First-principles data

At the DFT-HSE06 level, orthorhombic As$_4$Ba$_3$Bi in Immm (+2.25% [001] uniaxial strain) (remark: doubtful) shows a D(E) averaged from about 0.2 eV below to about 0.2 eV above E$_F$ of 0.201 states/eV per atom.

According to GFN1-xTB (tight binding), tetragonal Ga$_8$P$_7$Sb in I-42m (under biaxial strain of +1.6% in the (001) plane) has an energy difference ΔE with respect to the unstrained lattice of 3.550 meV atom⁻¹ and a mean biaxial stress (tension positive) of 1.510 GPa.

According to optB86b-vdW, trigonal Co$_4$Fe$_3$Mn$_3$ in P3m1 (keeping the Fe$_3$Co$_4$Pd$_3$ lattice) has a D(E) averaged from about 0.2 eV below to about 0.2 eV above E$_F$ of 1.507 states/eV per atom, a spin polarization near E$_F$ of -51.03 % and a largest local spin magnetic moment μ$_{spin}$ of 3.120 μB.

According to LAK, orthorhombic NbSi in Cmmm has a mean atomic volume of 16.1 A^3/atom.

According to MACE-MPA-0 (machine-learned potential), rhombohedral Ir$_2$Ni$_2$Ru$_3$ in R-3m (under biaxial strain of +1% in the (10-10) plane) has a mean atomic volume of 13.6 A^3/atom.

At the MS-B86bl level, trigonal Mo$_2$Se$_{10}$Sn$_2$V in P-3m1 shows a magnetic moment of 0.08 μB/atom.

At the r²SCAN+D3(BJ) level, TiW3S7Te in P3m1 shows a D$_{calc}$ of 6.922 g/cm3, a mean distance to the closest neighbouring atom of 2.438 Å, a unit-cell edge length a of 3.245 Å, a c of 25.03 Å and an average of the 6 shortest interatomic distances from the Ti site of 2.408 Å.

According to r²SCAN+D3(BJ), SrLi4P2 in Cmmm has a D(E) averaged from about 0.2 eV below to about 0.2 eV above E$_F$ of 0.087 states/eV per atom.

At the WC level, monoclinic AsAuSe in P2$_1$/m (pressurized to 6 GPa) (remark: doubtful) shows a D(E) averaged from about 0.2 eV below to about 0.2 eV above E$_F$ of 0.355 states/eV per atom.

According to SCAN, cubic AlHfPdPt in F-43m has a D(E) averaged from about 0.2 eV below to about 0.2 eV above E$_F$ of 0.484 states/eV per atom and an average electron speed at the Fermi level of 5.592 10⁵ m/s.

At the DFT-PBEsol level, trigonal Fe$_2$In in P-3m1 shows a mean atomic volume of 14.0 A^3/atom.

According to MACE-MPA-0 (machine-learned potential), tetragonal Cl$_2$I$_2$K$_2$Mg in I4/mmm (pressurized to 1.5 GPa) has a mean atomic volume of 31.1 A^3/atom.

According to DFT-PBEsol, hexagonal CuLaPb in P6$_3$mc (under biaxial strain of -1.5% in the (10-10) plane) has a D(E) averaged from about 0.2 eV below to about 0.2 eV above E$_F$ of 0.184 states/eV per atom, an energy difference ΔE with respect to the unstrained lattice of 4.060 meV atom⁻¹ and a mean biaxial stress (tension positive) of -1.812 GPa.

According to DFT-r2SCAN, Nb6Pd3Au in Amm2 has a calculated energy gap of 0.00 eV.

According to EAM (force field), orthorhombic Ag$_5$Pd$_4$ in Immm (under biaxial strain of +1.5% in the (100) plane) has a mean atomic volume of 16.1 A^3/atom.

According to EAM (force field), orthorhombic Ag$_3$Co$_2$Cu$_3$ in Amm2 (remark: without LO-TO splitting) has a highest phonon wavenumber at q = 0 (without LO–TO splitting) of 246 1/cm.

At the HSE06+D3(BJ) level, Nb2Ta2SSe7 in P3m1 shows a calculated energy gap of 0.00 eV.

At the MACE-MPA-0 (machine-learned potential) level, rhombohedral C$_4$Cr$_2$Hf$_3$N in R3m shows a frequency of the lowest Γ-point optical mode (negative values denote imaginary frequencies) of 71.72 1/cm.

At the PET-OMAD-S (machine-learned potential) level, Al2TeO6 in P-31m (-3% biaxial strain in the (11-20) plane) shows a mean atomic volume of 9.2 A^3/atom.

According to DFT (LDA), tetragonal RuSb$_2$U in P4/nmm has a mean atomic volume of 20.6 A^3/atom.

According to HSE03, TiCu2Al in Fm-3m (+2.4% biaxial strain in the (111) plane) has a D(E) averaged from about 0.2 eV below to about 0.2 eV above E$_F$ of 0.359 states/eV per atom and an average electron speed at the Fermi level of 6.112 10⁵ m/s.

At the DFT-HSE06 level, rhombohedral Mg$_3$O$_6$Sc$_2$ in R3m shows a formation energy of -3.16 eV atom⁻¹.

According to DFT-PBEsol, tetragonal Fe$_5$Pt$_2$Rh in I4/mmm (under biaxial strain of +2% in the (001) plane) has a D(E) averaged from about 0.2 eV below to about 0.2 eV above E$_F$ of 1.224 states/eV per atom, a spin polarization near E$_F$ of -29.77 %, a largest local spin magnetic moment μ$_{spin}$ of 2.770 μB, an E$_{MAE}$ (easy axis > 0) of 1.060 meV atom⁻¹, a magnetocrystalline anisotropy energy per unit volume (positive values favor an easy axis) of 13.19 MJ/m³ and a m$_L$ (most magnetic element) of 0.080 μB.

At the DFT (LDA) level, monoclinic PdSi$_2$Zr$_2$ in C2/m (remark: doubtful: it includes the strain energy of another functional's geometry) shows a formation energy of -1.01 eV atom⁻¹.